DFT results

With PBEsol, we obtain for Nb<sub>Mn</sub><sup>0</sup> in intermetallic NbMnRu<sub>2</sub> (P4/mmm, No. 123) (32-atom cell, from the pure elements) a defect formation energy of -0.35 eV.

With r2SCAN+SOC, we obtain for Vac<sub>Y</sub><sup>0</sup> (next to 2 Pt and 14 Zn) in intermetallic Y<sub>3</sub>Pt<sub>2</sub>Zn<sub>9</sub> (C2/m, No. 12) (28-atom cell, from the pure elements) a defect formation energy of 3.46 eV.

With PET-OMat-S (machine-learned potential), we obtain for W<sub>Se</sub><sup>0</sup> (next to 2 Mo and 1 W) in WMo<sub>3</sub>Se<sub>4</sub>Te<sub>4</sub> (Pmm2, No. 25) (24-atom cell, from the pure elements) (remark: doubtful: it includes the strain energy of another functional's geometry) a defect formation energy of 5.09 eV.

Calculations on Y<sub>Te</sub><sup>0</sup> in YAsTe (P4/nmm, No. 129) (48-atom cell, from the pure elements) with AM05 (remark: doubtful: it includes the strain energy of another functional's geometry) yield a defect formation energy of 1.08 eV.

Calculations on a neutral Mg interstitial in MgPtSn (F-43m) (24-atom cell, from the pure elements) with PET-OMat-S (machine-learned potential) yield a defect formation energy of -0.20 eV.

Calculations on Vac<sub>Ga</sub><sup>0</sup> in intermetallic MgScGa (P6<sub>3</sub>/mmc, No. 194) (36-atom cell, from the pure elements) with r2SCAN+D3(BJ)-ATM yield a defect formation energy of 2.56 eV.

With MACE-MPA-0 (machine-learned potential), we obtain for Vac<sub>Sr</sub><sup>0</sup> (site 1 of 2) in strontium bismuth oxide (SrBiO<sub>3</sub>) (R3, No. 146) (30-atom cell, from the pure elements) a defect formation energy of 6.63 eV.

Calculations on Vac<sub>Sb</sub><sup>0</sup> (site 3 of 3) in lanthanum manganese rhodium antimonide (La<sub>2</sub>MnRh<sub>3</sub>Sb<sub>4</sub>) (P-4m2, No. 115) (30-atom cell, from the pure elements) with r2SCAN yield a defect formation energy of 3.08 eV.

Calculations on a neutral xenon interstitial in orthorhombic HfSnTe4 (Cmc21) (36-atom supercell, elemental reference states) with HSE06+D3(BJ) (remark: doubtful: it includes the strain energy of another functional's geometry) yield a defect formation energy of 2.65 eV.

Calculations on a neutral yttrium-on-magnesium antisite (next to 10 Mg, 1 Mn and 1 Y) in hexagonal Mg14YMn (P-6m2) (32-atom supercell, elemental reference states) with MACE-MPA-0 (machine-learned potential) yield a defect formation energy of -0.02 eV.

Calculations on Vac<sub>N</sub><sup>0</sup> (5-fold site) in scandium hafnium nitride (ScHf<sub>6</sub>N<sub>8</sub>) (Fm-3m, No. 225) (60-atom cell, from the pure elements) with PET-OMAD-S (machine-learned potential) yield a defect formation energy of 3.70 eV.

Calculations on Se<sub>Ga</sub><sup>0</sup> (next to 1 Al and 3 Te) in GaAlTeSe (P3m1, No. 156) (48-atom cell, from the pure elements) with r2SCAN+D4 (remark: doubtful: it includes the strain energy of another functional's geometry) yield a defect formation energy of 1.80 eV.

Calculations on a neutral Ge interstitial in SnGe11 (Pmm2) (24-atom cell, Ge-rich) with mBEEF (remark: doubtful: it includes the strain energy of another functional's geometry) yield a defect formation energy of 3.53 eV.

Calculations on a neutral Pb interstitial in Pb4S3Se (Pmmm) (32-atom cell, from the pure elements) with LDA (remark: doubtful: it includes the strain energy of another functional's geometry) yield a defect formation energy of 2.08 eV.

With SevenNet-0 (machine-learned potential), we obtain for Zr<sub>Al</sub><sup>0</sup> in zirconium tantalum aluminum carbide (ZrTa<sub>2</sub>AlC<sub>2</sub>) (P6<sub>3</sub>/mmc, No. 194) (48-atom cell, from the pure elements) a defect formation energy of 0.37 eV.

Calculations on a neutral Ir vacancy (10-fold site) in Y5Ir3 (Cc) (32-atom cell, Y-rich) with SevenNet-0 (machine-learned potential) yield a defect formation energy of 0.02 eV.